With PBEsol, we obtain for orthorhombic intermetallic MoNi2 in Cmcm a lowest q = 0 optical phonon frequency ν_opt (minus sign if imaginary) of 99.51 cm-1. With HISS, we obtain for karrooite (Ti2MgO5) a computed lowest direct band-gap energy E_dir of 5.337 eV. As measured, it has a band gap of 3.6 eV (298 K). With r²SCAN, we obtain for tetragonal barium nickel zinc arsenide (BaNiZnAs2) in I-4m2 a ΔEf of -0.70 eV per atom. Calculations on rhombohedral BeK2Rb2AsP in R3m (-2% [11-20] uniaxial strain) with r²SCAN yield a total energy per atom referenced to zero strain of 1.096 meV per atom and a stress along the uniaxial loading direction (positive for tension) of -0.499 GPa. Calculations on K3MgCdBiO6 in C2 (on the lattice of K3MgCoBiO6) with PET-OMat-S (machine-learned potential) yield a lowest q = 0 optical phonon frequency ν_opt (minus sign if imaginary) of 95.57 cm-1. Calculations on tetragonal intermetallic Ti3Rh2Pd in P4/mmm with LDA (remark: doubtful: it includes the strain energy of another functional's geometry) yield a ΔEf of -0.66 eV per atom. Calculations on HfAuAl in F-43m (+1% biaxial strain in the (001) plane) with PBEsol on HSE06 bands with spin–orbit coupling (remark: doubtful) yield a μp at 300 K (isotropic average) of 42.91 cm2/V·s, a ⟨μh⟩ in the strained plane (300 K) of 40.15 cm2/V·s and an out-of-plane hole mobility at 300 K (normal to the strain plane) of 48.42 cm2/V·s. Calculations on Ba2GeO4 in Fddd with r²SCAN+rVV10 yield a ΔEf of -2.71 eV per atom.